Relaxed structures from a DFT study of SiCl4 adsorbed on Si-terminated CoSi2(111) precovered with 3.6 CO per nm²

They can include metastable forms and reference structures, such as a clean host or a free molecule. Learned potentials proposed many of the starting structures, and made any amorphous part.

A slab (C4Cl4Co36O4Si73), relaxed in rev-vdW-DF2 with the first 54 atoms held:
121
Lattice="11.3475 0 0 -5.6737 9.8272 0 0 0 30" pbc="T T F"
Si 0 2.184 6
Si 3.783 2.184 6
Si 7.565 2.184 6
Si -1.891 5.46 6
Si 1.891 5.46 6
Si 5.674 5.46 6
Si -3.782 8.735 6
Si 0 8.735 6
Si 3.783 8.735 6
Co 1.891 1.092 6.772
Co 5.674 1.092 6.772
Co 9.456 1.092 6.772
Co 0 4.368 6.772
Co 3.783 4.368 6.772
Co 7.565 4.368 6.772
Co -1.891 7.643 6.772
Co 1.891 7.643 6.772
Co 5.674 7.643 6.772
Si 0 0 7.544
Si 3.783 0 7.544
Si 7.565 0 7.544
Si -1.891 3.276 7.544
Si 1.891 3.276 7.544
Si 5.674 3.276 7.544
Si -3.783 6.552 7.544
Si 0 6.552 7.544
Si 3.783 6.552 7.544
Si 1.891 1.092 9.088
Si 5.674 1.092 9.088
Si 9.456 1.092 9.088
Si 0 4.368 9.088
Si 3.783 4.368 9.088
Si 7.565 4.368 9.088
Si -1.891 7.643 9.088
Si 1.891 7.643 9.088
Si 5.674 7.643 9.088
Co 0 0 9.861
Co 3.783 0 9.861
Co 7.565 0 9.861
Co -1.891 3.276 9.861
Co 1.891 3.276 9.861
Co 5.674 3.276 9.861
Co -3.783 6.552 9.861
Co 0 6.552 9.861
Co 3.783 6.552 9.861
Si 0 2.184 10.633
Si 3.783 2.184 10.633
Si 7.565 2.184 10.633
Si -1.891 5.46 10.633
Si 1.891 5.46 10.633
Si 5.674 5.46 10.633
Si -3.782 8.735 10.633
Si 0 8.735 10.633
Si 3.783 8.735 10.633
Si -0.009 0.029 12.162
Si 1.897 3.27 12.161
Si 5.646 3.292 12.178
Si 9.443 3.263 12.178
Si 3.756 6.549 12.167
Si -3.776 6.566 12.177
Si -0.011 6.576 12.166
Si -1.924 9.824 12.162
Si 1.895 9.825 12.166
Co 7.534 2.177 12.949
Co -1.881 5.455 12.947
Co 1.862 5.456 12.948
Co 5.661 5.489 12.948
Co 3.79 8.732 12.947
Co -0.013 8.763 12.947
Co 0.01 2.203 12.998
Co 3.771 2.165 12.996
Co -3.817 8.754 12.997
Si 1.877 1.1 13.748
Si 5.661 1.095 13.721
Si 9.441 1.098 13.69
Si -0.01 4.379 13.721
Si 3.768 4.378 13.691
Si 7.553 4.375 13.681
Si -1.902 7.649 13.69
Si 1.878 7.652 13.685
Si 5.654 7.652 13.723
Si 7.495 2.171 15.234
Si -1.867 5.447 15.232
Si 1.826 5.48 15.22
Si 5.651 5.525 15.233
Si 3.775 8.709 15.219
Si 0.003 8.783 15.219
Si -0.01 2.237 15.278
Si 3.788 2.166 15.278
Si -3.847 8.74 15.277
Co 9.427 1.107 16.002
Co 3.764 4.385 16.002
Co 7.542 4.382 15.987
Co -1.915 7.652 16
Co 1.867 7.659 16.015
Co 1.866 1.106 16.377
Co 5.645 1.106 16.366
Co -0.022 4.378 16.366
Co 5.651 7.659 16.363
Si 11.225 0.062 16.63
Si 9.336 3.247 16.643
Si 1.962 3.35 16.631
Si 5.665 3.395 16.644
Si -3.72 6.5 16.645
Si -1.91 9.729 16.631
Si 3.671 6.514 16.658
Si -0.023 6.666 16.657
Si 1.954 9.791 16.659
C 1.863 1.107 18.124
C 5.614 1.075 18.109
C 0.026 4.37 18.11
C 5.638 7.703 18.107
O 5.572 1.035 19.27
O 1.86 1.108 19.286
O 0.085 4.356 19.271
O 5.622 7.759 19.268
Cl 8.496 2.703 20.038
Cl -2.804 6.035 20.037
Cl 5.636 4.41 20.074
Si 7.567 4.383 20.732
Cl 7.596 4.383 22.762

A slab (C4Cl4Co36O4Si73), relaxed in rev-vdW-DF2 with the first 54 atoms held:
121
Lattice="11.3475 0 0 -5.6737 9.8272 0 0 0 30" pbc="T T F"
Si 0 2.184 6
Si 3.783 2.184 6
Si 7.565 2.184 6
Si -1.891 5.46 6
Si 1.891 5.46 6
Si 5.674 5.46 6
Si -3.782 8.735 6
Si 0 8.735 6
Si 3.783 8.735 6
Co 1.891 1.092 6.772
Co 5.674 1.092 6.772
Co 9.456 1.092 6.772
Co 0 4.368 6.772
Co 3.783 4.368 6.772
Co 7.565 4.368 6.772
Co -1.891 7.643 6.772
Co 1.891 7.643 6.772
Co 5.674 7.643 6.772
Si 0 0 7.544
Si 3.783 0 7.544
Si 7.565 0 7.544
Si -1.891 3.276 7.544
Si 1.891 3.276 7.544
Si 5.674 3.276 7.544
Si -3.783 6.552 7.544
Si 0 6.552 7.544
Si 3.783 6.552 7.544
Si 1.891 1.092 9.088
Si 5.674 1.092 9.088
Si 9.456 1.092 9.088
Si 0 4.368 9.088
Si 3.783 4.368 9.088
Si 7.565 4.368 9.088
Si -1.891 7.643 9.088
Si 1.891 7.643 9.088
Si 5.674 7.643 9.088
Co 0 0 9.861
Co 3.783 0 9.861
Co 7.565 0 9.861
Co -1.891 3.276 9.861
Co 1.891 3.276 9.861
Co 5.674 3.276 9.861
Co -3.783 6.552 9.861
Co 0 6.552 9.861
Co 3.783 6.552 9.861
Si 0 2.184 10.633
Si 3.783 2.184 10.633
Si 7.565 2.184 10.633
Si -1.891 5.46 10.633
Si 1.891 5.46 10.633
Si 5.674 5.46 10.633
Si -3.782 8.735 10.633
Si 0 8.735 10.633
Si 3.783 8.735 10.633
Si -0.01 0.028 12.162
Si 1.896 3.268 12.161
Si 5.647 3.292 12.177
Si 9.442 3.262 12.177
Si 3.757 6.549 12.167
Si -3.776 6.566 12.177
Si -0.013 6.575 12.168
Si -1.924 9.824 12.162
Si 1.895 9.825 12.167
Co -1.882 5.453 12.948
Co 1.861 5.455 12.946
Co 5.662 5.489 12.947
Co 3.79 8.733 12.947
Co -0.013 8.763 12.947
Co 0.008 2.201 12.996
Co 3.772 2.165 12.996
Co 7.534 2.178 12.951
Co -3.816 8.755 12.996
Si 1.877 1.101 13.749
Si 5.661 1.095 13.723
Si 9.44 1.097 13.693
Si -0.011 4.377 13.72
Si 3.769 4.378 13.687
Si 7.552 4.375 13.685
Si -1.902 7.649 13.688
Si 1.877 7.652 13.682
Si 5.655 7.653 13.724
Si 7.494 2.171 15.234
Si -1.868 5.442 15.233
Si 1.826 5.48 15.216
Si 5.652 5.527 15.229
Si 3.775 8.708 15.22
Si -0.001 8.786 15.224
Si -0.016 2.231 15.274
Si 3.791 2.163 15.278
Si -3.843 8.745 15.279
Co 9.425 1.105 16.007
Co 3.764 4.387 15.996
Co 7.541 4.383 15.996
Co -1.913 7.652 15.995
Co 1.865 7.656 16.008
Co 1.864 1.109 16.373
Co 5.645 1.109 16.368
Co -0.022 4.371 16.364
Co 5.653 7.657 16.361
Si 11.225 0.057 16.634
Si 9.33 3.243 16.649
Si 1.965 3.353 16.618
Si 5.66 3.402 16.644
Si -3.715 6.505 16.639
Si 3.668 6.516 16.654
Si -0.024 6.655 16.65
Si -1.908 9.727 16.652
Si 1.949 9.785 16.66
C 1.829 1.168 18.118
C 5.662 1.178 18.111
C 0.012 4.247 18.103
C 5.658 7.631 18.106
O 1.796 1.22 19.279
O 5.663 1.219 19.273
O 0.059 4.138 19.26
O 5.655 7.63 19.268
Cl -2.749 5.783 19.95
Cl 0.137 7.475 19.963
Si -1.583 7.091 21.002
Cl -2.598 8.829 21.25
Cl -1.109 6.269 22.798

A slab (C4Cl4Co36O4Si73), relaxed in rev-vdW-DF2 with the first 54 atoms held:
121
Lattice="11.3475 0 0 -5.6737 9.8272 0 0 0 30" pbc="T T F"
Si 0 2.184 6
Si 3.783 2.184 6
Si 7.565 2.184 6
Si -1.891 5.46 6
Si 1.891 5.46 6
Si 5.674 5.46 6
Si -3.782 8.735 6
Si 0 8.735 6
Si 3.783 8.735 6
Co 1.891 1.092 6.772
Co 5.674 1.092 6.772
Co 9.456 1.092 6.772
Co 0 4.368 6.772
Co 3.783 4.368 6.772
Co 7.565 4.368 6.772
Co -1.891 7.643 6.772
Co 1.891 7.643 6.772
Co 5.674 7.643 6.772
Si 0 0 7.544
Si 3.783 0 7.544
Si 7.565 0 7.544
Si -1.891 3.276 7.544
Si 1.891 3.276 7.544
Si 5.674 3.276 7.544
Si -3.783 6.552 7.544
Si 0 6.552 7.544
Si 3.783 6.552 7.544
Si 1.891 1.092 9.088
Si 5.674 1.092 9.088
Si 9.456 1.092 9.088
Si 0 4.368 9.088
Si 3.783 4.368 9.088
Si 7.565 4.368 9.088
Si -1.891 7.643 9.088
Si 1.891 7.643 9.088
Si 5.674 7.643 9.088
Co 0 0 9.861
Co 3.783 0 9.861
Co 7.565 0 9.861
Co -1.891 3.276 9.861
Co 1.891 3.276 9.861
Co 5.674 3.276 9.861
Co -3.783 6.552 9.861
Co 0 6.552 9.861
Co 3.783 6.552 9.861
Si 0 2.184 10.633
Si 3.783 2.184 10.633
Si 7.565 2.184 10.633
Si -1.891 5.46 10.633
Si 1.891 5.46 10.633
Si 5.674 5.46 10.633
Si -3.782 8.735 10.633
Si 0 8.735 10.633
Si 3.783 8.735 10.633
Si 7.552 6.558 12.15
Si 0.001 0 12.161
Si 3.758 0 12.161
Si 1.882 3.264 12.183
Si 5.683 3.288 12.178
Si 9.426 3.288 12.179
Si -0.011 6.577 12.168
Si 3.774 6.578 12.167
Si 1.88 9.818 12.172
Co -0.032 2.178 12.949
Co 3.793 2.178 12.949
Co -1.907 5.489 12.947
Co 1.883 5.47 12.906
Co 7.555 2.165 13.002
Co 5.665 5.489 12.951
Co -3.793 8.718 12.992
Co -0.033 8.754 12.996
Co 3.793 8.754 12.997
Si 1.88 1.101 13.682
Si 5.658 1.1 13.747
Si 9.446 1.098 13.747
Si -0.013 4.377 13.67
Si 3.771 4.377 13.677
Si 7.551 4.378 13.699
Si -1.908 7.65 13.723
Si 1.879 7.648 13.689
Si 5.663 7.649 13.723
Si -0.045 2.216 15.231
Si 3.784 2.219 15.229
Si -1.891 5.517 15.223
Si 1.87 5.45 15.167
Si 5.628 5.518 15.226
Si 7.544 2.186 15.294
Si -3.807 8.698 15.267
Si -0.065 8.735 15.277
Si 3.801 8.735 15.28
Co 1.869 1.11 15.987
Co -0.025 4.385 15.988
Co 3.762 4.383 16.004
Co 7.544 4.386 16.013
Co 1.866 7.654 15.999
Co 5.654 1.109 16.366
Co 9.429 1.106 16.372
Co -1.915 7.667 16.377
Co 5.649 7.666 16.379
Si 0.068 0.079 16.637
Si 3.671 0.08 16.627
Si 1.866 3.307 16.633
Si 1.866 9.734 16.621
Si -1.901 3.4 16.652
Si 5.646 3.406 16.657
Si 0.073 6.496 16.663
Si 3.658 6.498 16.671
Si 7.543 6.463 16.662
C 9.367 1.094 18.118
C 5.668 1.152 18.112
C -1.857 7.727 18.121
C 5.588 7.67 18.123
O 9.32 1.065 19.279
O 5.676 1.169 19.275
O 5.559 7.681 19.286
O -1.831 7.783 19.282
Cl 1.127 2.565 19.969
Cl 1.37 5.881 19.976
Cl -1.627 4.434 20.128
Si 0.322 4.291 20.707
Cl 0.429 4.276 22.734
